{"formula": "Al7Au2Ba3", "sg": "#166", "xc": "r2SCAN meta-GGA", "barium 5p occupation number per atom": 5.9, "occupied Ba 5p band center relative to the Fermi level [eV]": -13.45, "gold 5d occupation number per atom": 9.6, "occupied Au 5d band center relative to the Fermi level [eV]": -5.27, "aluminum 3p occupation number per atom": 2.5, "occupied Al 3p band center relative to the Fermi level [eV]": -2.62}
{"formula": "P2PuRbS7", "sg": "#14", "xc": "r2SCAN meta-GGA", "rubidium 4p occupation number per atom": 6.0, "centre of gravity of the occupied Rb 4p states with respect to the top of the valence band [eV]": -10.96, "plutonium 6d occupation number per atom": 1.9, "plutonium 5f occupation number per atom": 5.3, "centre of gravity of the occupied Pu 5f states with respect to the top of the valence band [eV]": -0.66, "phosphorus 3p occupation number per atom": 2.8}
{"formula": "AuGe3Pd4Y2", "sg": "#115", "xc": "r2SCAN meta-GGA", "yttrium 4d occupation number per atom": 1.9, "occupied Y 4d band center relative to the Fermi level [eV]": -2.61, "palladium 4d occupation number per atom": 9.3, "occupied Pd 4d band center relative to the Fermi level [eV]": -3.63, "gold 5d occupation number per atom": 9.6, "occupied Au 5d band center relative to the Fermi level [eV]": -4.73}
{"formula": "Au2CaGeSn", "sg": "#129", "xc": "r2SCAN meta-GGA", "germanium 4s occupation number per atom": 1.6, "occupied Ge 4s band center relative to the Fermi level [eV]": -8.90, "germanium 4p occupation number per atom": 3.4, "occupied Ge 4p band center relative to the Fermi level [eV]": -3.33}